Simulation summary

Compound, Case, Method, Remark, Result
oxidative attack of aqueous HO2⁻ on the Si–Sn bond of the SiH2(OH)–SnH3 cluster model of SiGeSn, "3 further explicit waters, etchant at 1 mol/L, multistep oxidation", ωB97M-V/SMD//B3LYP-D4, this method missed its lab check; the change with temperature is unreliable, largest free energy barrier at 80 °C measured from the reactants or any preceding minimum 39.7 kJ/mol; log10(k_Eyring/s⁻¹) per bond at 80 °C with 1 mol/L etchant 7.0
Si–O bond cleavage in Si(OH)3-OSiH3 (a cluster model of SiO2) by F⁻ in aqueous solution, "4 further explicit waters, etchant at 1 mol/L, associative path", ωB97M-V/SMD//B3LYP-D4, this method missed its lab check; the change with temperature is unreliable, largest free energy barrier at 80 °C measured from the reactants or any preceding minimum 67.8 kJ/mol; log10(k_Eyring/s⁻¹) per bond at 80 °C with 1 mol/L etchant 2.8
NH3-promoted Si–N hydrolysis of the silicon nitride model cluster SiF3-NHSiH3 in water, "3 further explicit waters, etchant at 1 mol/L, associative path", ωB97M-V/SMD//B3LYP-D4, this method missed its lab check; the change with temperature is unreliable; ωB97M-V's Si-N barriers are far below those from measured etch rates, largest free energy barrier at 80 °C measured from the reactants or any preceding minimum 36.4 kJ/mol; log10(k_Eyring/s⁻¹) per bond at 80 °C with 1 mol/L etchant 7.5
the aqueous cleavage of the Si-N bond of Si(OH)3-NHSiH3 (a cluster model of silicon nitride) by water (helped by NH4⁺), "3 further explicit waters, etchant at 1 mol/L, associative path", ωB97M-V/SMD//B3LYP-D4, this method missed its lab check; the change with temperature is unreliable; ωB97M-V's Si-N barriers are far below those from measured etch rates, largest free energy barrier at 80 °C measured from the reactants or any preceding minimum 83.1 kJ/mol; log10(k_Eyring/s⁻¹) per bond at 80 °C with 1 mol/L etchant 0.6
"Si-O scission by HF (aqueous, HSQ cluster model SiH2(OH)-OSiH3)", "3 further explicit waters, etchant at 1 mol/L, associative path", ωB97M-V/SMD//B3LYP-D4, this method missed its lab check; the change with temperature is unreliable, largest free energy barrier at 80 °C measured from the reactants or any preceding minimum 57.7 kJ/mol; log10(k_Eyring/s⁻¹) per bond at 80 °C with 1 mol/L etchant 4.3
aqueous cleavage of the Ga-O bond of Ga(OH)2(H2O)-OGa(OH)2(H2O) (a cluster model of Ga2O3) by oxalic acid, "3 further explicit waters, etchant at 1 mol/L, a path on which the metal first binds the new group", ωB97M-V/SMD//B3LYP-D4, "this method missed its lab check; the change with temperature is unreliable; the metal has fewer neighbors than in many solids, so may react far more easily than its film; the metal may hold too few waters; ωB97M-V's barriers on metals are below measured ones; forms with a further bridge, which can be much lower, were left out", largest free energy barrier at 80 °C measured from the reactants or any preceding minimum 61.4 kJ/mol; log10(k_Eyring/s⁻¹) per bond at 80 °C with 1 mol/L etchant 3.8
the aqueous cleavage of the Ge-Si bond of Ge(SiH3)F2-SiH3 (a cluster model of SiGe) by water, "3 further explicit waters, in pure water, direct path with no adduct", ωB97M-V/SMD//B3LYP-D4, this method missed its lab check; the change with temperature is unreliable; ωB97M-V's barriers for Ge and SiGe are far above those from measured etch rates, largest free energy barrier at 80 °C measured from the reactants or any preceding minimum 169.9 kJ/mol; per-bond log10 TST rate (rate in s⁻¹) in water alone at T = 80 °C -12.3; largest free energy barrier at 160 °C measured from the reactants or any preceding minimum 183.1 kJ/mol; per-bond log10 TST rate (rate in s⁻¹) in water alone at T = 160 °C -9.1
aqueous cleavage of the Si-O bond of Si(CH2NH2)(OH)2-OSiH3 (a cluster model of a low-k film or a silane's monolayer) by water, "3 further explicit waters, in pure water, associative path", ωB97M-V/SMD//B3LYP-D4, this method missed its lab check; the change with temperature is unreliable, largest free energy barrier at 80 °C measured from the reactants or any preceding minimum 52.6 kJ/mol; per-bond log10 TST rate (rate in s⁻¹) in water alone at T = 80 °C 5.1; largest free energy barrier at 160 °C measured from the reactants or any preceding minimum 54.6 kJ/mol; per-bond log10 TST rate (rate in s⁻¹) in water alone at T = 160 °C 6.4